{"compound": "Pb₂TeI₂", "space_group": "R3̄m", "method": "LDA", "calculated minimum direct energy gap [eV]": 1.206}
{"compound": "CoNi5", "space_group": "Cmmm", "method": "r²SCAN", "magnetic moment per atom [μ_B/atom]": 0.93}